DFT results

Calculations on monoclinic barium metaniobate (C2/m, No. 12) with r2SCAN+rVV10 yield an enthalpy of formation of -3.06 eV per atom.
With r2SCAN+rVV10, we obtain for tetragonal lanthanum sesquichloride (I4/mmm, No. 139) an enthalpy of formation of -2.19 eV per atom.
Calculations on HfO2 (P-3m1) with DFT-r2SCAN yield an enthalpy of formation of -3.51 eV per atom. Experimentally, HfO2 (monoclinic, P21/c) has a formation enthalpy of -1144.7 kJ/mol (298 K).
With DFT-PBEsol, we obtain for tetragonal SmBiV$_{2}$O$_{8}$ (I$\bar{4}$m2, No. 119) an enthalpy of formation of -2.54 eV per atom.